Compound  Space group  System  Functional  Remark  Result
beta-gallium oxide  #12  pair made of a F-for-O substitution and a Ge-for-Ga substitution  HSE06 hybrid DFT  -  spin magnetic moment in the +2 charge state 0 μ_B; spin magnetic moment in the 0 charge state 0 μ_B
Na2LuMoO4(PO4)  Ibca  Mg on Na's site, in the growth that favours it most  r2SCAN with HSE06 band edges  further charges may be stable  formation energy E_f of the defect with charge +1 for a Fermi level at the top of the valence band -2.89 eV; formation energy E_f of the defect with charge 0 for a Fermi level at the top of the valence band 0.57 eV
Hf3Ni4Bi4  #121  Bi monovacancy, 4e site (0, 0, 0.27)  r2SCAN with HSE06 band edges  further charges may be stable  number of unpaired electrons in the +1 charge state 0.00; number of unpaired electrons in the 0 charge state 1
Ag2BiSbS4  #74  S monovacancy, Wyckoff position 8h (0, 0.0, 0.75)  r2SCAN with HSE06 band edges  further charges may be stable; By its imaginary polar vibration the perfect crystal would distort at 0 K, and these numbers are for the undistorted form  ZPL for capture of a valence-band hole (initial charge state +1) 0.75 eV; relaxation energy E_rel (hole capture, initial charge +1) 0.42 eV; mean phonon energy of the q → q + 1 hole-capture transition with q = +1 17 meV; lower bound on the Huang–Rhys factor S for hole capture in charge state +1 23.8; classical barrier ΔE_b for non-radiative hole capture in the +1 charge state 0.07 eV
Ba2P2TeO9  #2  O interstitial  HSE06 hybrid DFT  further charges may be stable  trap level E_t − E_v (0/2-) 2.68 eV; trap depth E_c − E_t (0/2-) 2.48 eV
wurtzite zinc oxide  -  Ga interstitial migration, q=+3  r2SCAN meta-GGA  In r2SCAN a form with the displaced host atom further from the guest, or the host further rearranged, lies up to 0.3 eV below the lowest compact form; this method missed its lab check  E_m in the (0 0 1) plane 1.34 eV
Th2Se5  #60  P-for-Se substitution, on the 8d position, fractional coordinates 0.13, 0.39, 0.12  DD-RSH-CAM  -  trap level E_t − E_v (0/-) 0.00 eV; trap depth E_c − E_t (0/-) 1.27 eV
hexagonal WSi2  P6222  Si migration by the vacancy mechanism, path: the easiest that leads in all three directions  r2SCAN on a learned potential's paths  -  E_m (3D) 0.85 eV
zinc bromide (ZnBr2)  #142  Mn-for-Zn substitution  r2SCAN+rVV10 with HSE06 band edges  further charges may be stable  trap level E_t − E_v (+/0) 0.31 eV; trap depth E_c − E_t (+/0) 4.20 eV; trap level E_t − E_v (0/2-) 4.44 eV; trap depth E_c − E_t (0/2-) 0.08 eV
BaMo0.5Sn0.5(PO4)2  P-1  random alloy  r2SCAN+U  -  volume 14.2 Å^3/atom
C14H13N5O5  #2  H monovacancy, 2i, frac. coords. 0.32 0.48 0.48, atomic μ fixed by the host's decomposition phases  r2SCAN+rVV10 with HSE06 band edges  further charges may be stable  formation energy E_f of the defect with charge +1 for a Fermi level at the top of the valence band 0.07 eV; formation energy E_f of the defect with charge 0 for a Fermi level at the top of the valence band 0.92 eV
ordered In0.5Ga0.5N  #122  In monovacancy  r2SCAN with HSE06 band edges  further charges may be stable  trap level E_t − E_v (3+/-) 0.91 eV; trap depth E_c − E_t (3+/-) 0.59 eV
Zn2Si2As3P  C2  As vacancy, site 4c at 0.25 0.76 0.26  r2SCAN with HSE06 band edges  -  trap level E_t − E_v (+/0) 0.65 eV; trap depth E_c − E_t (+/0) 1.14 eV; trap level E_t − E_v (0/-) 0.77 eV; trap depth E_c − E_t (0/-) 1.02 eV; trap level E_t − E_v (-/2-) 1.44 eV; trap depth E_c − E_t (-/2-) 0.35 eV
Sr2ScGaS5  Cmc21  Mg on Sc's site  r2SCAN with HSE06 band edges  -  trap level E_t − E_v (+/0) 0.50 eV; trap depth E_c − E_t (+/0) 2.43 eV; trap level E_t − E_v (0/-) 0.65 eV; trap depth E_c − E_t (0/-) 2.28 eV
CaZrGeO5  #2  (10-2)-oriented surface, top layer O, then O and O, from the bulk band edges  r2SCAN meta-GGA  -  ionization potential 8.10 eV
CuBSeS  #9  Tb-for-Cu substitution  r2SCAN with HSE06 band edges  further charges may be stable  number of unpaired spins in the +2 charge state (4f electrons not counted) 0.00; number of unpaired spins in the +1 charge state (4f electrons not counted) 1; number of unpaired spins in the 0 charge state (4f electrons not counted) 0.00
NbP2S6  #1  -  r2SCAN+rVV10  -  layer exfoliation energy 16.5 meV/Å^2; per-atom exfoliation energy 58 meV/atom; ionization potential (IP) of the isolated layer 5.71 eV; χ (monolayer) 5.05 eV
La2Fe2O7  #227  -  r2SCAN meta-GGA  -  volume 12.6 Å^3/atom
dichromium nitride (Cr2N)  #162  (11-21)-oriented surface, top layer a half-occupied layer of N, then 3 Cr  r2SCAN meta-GGA  -  E_surf 1.73 J/m2
W2FeB2  #127  (201)-oriented surface, top layer B, then W  r2SCAN meta-GGA  -  mean in-plane tensile surface stress 4.7 N/m
Ge2MoO6  #15  (11-1)-oriented surface, top layer O, then Ge  r2SCAN+U  -  outward displacement of the outermost O atoms relative to the slab centre 0.03 angstrom
YPdAl2  #63  (021)-oriented surface, top layer Y, then Al  r2SCAN meta-GGA  -  work function 3.57 eV
CuBSe2  #33  Se interstitial  r2SCAN with HSE06 band edges  further charges may be stable  trap level E_t − E_v (0/2-) 1.93 eV; trap depth E_c − E_t (0/2-) 0.67 eV
CaPtSi  #14  (100)-oriented surface, top layer Ca, then Si  r2SCAN meta-GGA  -  mean in-plane tensile surface stress 0.7 N/m
Si2(CN2)N2  #41  N-on-Si antisite, in equilibrium with the host's decomposition products  r2SCAN with HSE06 band edges  -  E_form (E_F at midgap) 6.50 eV
RbSn2(PO4)3  R-3  Rb vacancy, site 3a at 0 0 0, in the growth that favours it most  r2SCAN with HSE06 band edges  further charges may be stable  formation energy E_f of the defect with charge 0 for a Fermi level at the top of the valence band 1.58 eV; formation energy E_f of the defect with charge -1 for a Fermi level at the top of the valence band 3.14 eV
Ba3ZnON2  P4/mmm  Zn vacancy  r2SCAN with HSE06 band edges  -  zero-phonon line energy E_ZPL for capture of an electron by the defect with charge +3 0.82 eV; Franck–Condon relaxation energy on electron trapping by the +3 charge state 0.70 eV; mean phonon energy ħω for electron capture at q = +3 103 meV; classical barrier height E_b for radiationless electron capture at defect charge +3 0.01 eV
MgZnTeSe  #160  F-for-Te substitution  r2SCAN+rVV10 with HSE06 band edges  -  trap level E_t − E_v (+/-) 1.52 eV; trap depth E_c − E_t (+/-) 1.01 eV
K2NaTlO3  #14  (001)-oriented surface, top layer O, then 2 K  r2SCAN meta-GGA  -  outward displacement of the outermost O atoms relative to the slab centre -0.30 angstrom
SrMgAu2Ga2  #164  (10-11)-oriented surface, top layer a half-occupied layer of Mg, then Au  r2SCAN meta-GGA  -  work function 3.72 eV
SrSiO3  P-1  P on Si's site, site 2i at 0.27 0.77 0.98  DD-RSH-CAM  -  trap level E_t − E_v (+/-) 6.84 eV; trap depth E_c − E_t (+/-) 1.71 eV
CaInAlS4  #63  (001)-oriented surface, top layer a half-occupied layer of Ca, then S, from the bulk band edges  r2SCAN meta-GGA  -  CBM depth below vacuum 2.99 eV